With r²SCAN+rVV10, we obtain for a neutral Bi atom on Si's site in Si(001)-(2×1):H (A_cell = 2.36 nm²) a Hirshfeld charge of the Bi atom (in the ninth atomic layer) of 0.14 e and a Hirshfeld charge of the Bi atom (in the top atomic layer, without that site's H) of 0.12 e.
Calculations on the band of the Si-H stretch of SiH bonded to two C and Si (one mode per cell) at the reacting site after the step C2H2(g) → C2H2* (at the two atoms of one dimer (bare Si and bare Si)) on otherwise H-covered 3C-SiC(001)-2×1 (1.5 nm² per periodic cell) with rev-vdW-DF2 (remark: the product may have lower forms) yield a mean length of the bonds involved in the stretch of 1.505 angstrom.
Calculations on the reaction IrO(chd)* → Ir(chd)* + O* on Ir(111) (chd: 1,3-cyclohexadiene) with r²SCAN+rVV10//rev-vdW-DF2 (remark: the same calculation in rev-vdW-DF2 missed its lab check) yield an activation energy from the adsorbed reactant of 0.51 eV.
Calculations on the gas-phase reaction Ti(NMe2)3(NiPr2) → Ti(NHiPr)(NMe2)3 + propene with ωB97M(2)//PBE0-D3(BJ) (remark: not checked against measurements) yield a reaction enthalpy at 298 K of 75.4 kJ/mol.
Calculations on a 180° domain wall of (110) orientation in Hf₀.₅Zr₀.₅O₂ in its polar orthorhombic Pca2_1 structure (with the tetragonal pattern kept and the polar layers in register, cations ordered in planes that alternate along a) with r²SCAN+rVV10 yield an average length of the bonds formed by Zr within a ferroelectric domain of 2.159 angstrom, an average length of the bonds formed by Hf within a ferroelectric domain of 2.144 angstrom, an avg. Zr bond length, DW region of 2.185 angstrom, an avg. Hf bond length, DW region of 2.172 angstrom, a mean Hf bond length at the transition state for domain-wall motion of 2.189 angstrom and a mean Zr bond length at the transition state for domain-wall motion of 2.202 angstrom.
Calculations on the third intermediate in the aqueous cleavage of the Si-N bond of Si(OSiH3)(NH2)2-NHSiH3 (a cluster model of silicon oxynitride) by water (3 further explicit waters, in pure water, associative path; at this point: adduct) with ωB97M-V/SMD//B3LYP-D4 yield a Wiberg bond index (WBI) for the Si-N bond to the departing group of 0.37, a net atomic charge of the silicon centre from intrinsic atomic orbitals of 1.75 e and a leaving N atom charge (IAO) of -0.94 e.
Calculations on TiCl4 adsorbed on bare Rh(111) (coverage 1.01 per nm², intact) with rev-vdW-DF2 yield a shortest bond length between an Ti atom of the adsorbate and an Rh atom of the surface of 2.14 angstrom.
Calculations on an H atom (neighbours Ga at 1.59 Å (which has 3 O), Zn at 1.98 Å (3 O); nearest O at 2.82 and 2.84 Å) at an O vacancy holding one H (charge +1; as H on metal; the missing O was bonded to 2 Ga and 1 Zn; nearest metals Ga at 1.8 Å, Zn at 2.0 Å, Ga at 2.7 Å, Zn at 3.1 Å and Zn at 3.6 Å) in amorphous InGaZnO4 of low density (5.24 g/cm³) with LAK on r²SCAN geometries (remark: such values missed their lab check, which had only other elements; a learned potential made the glass) yield a C_Q(²H) of 0.074 MHz and a quadrupole asymmetry parameter η of 0.18.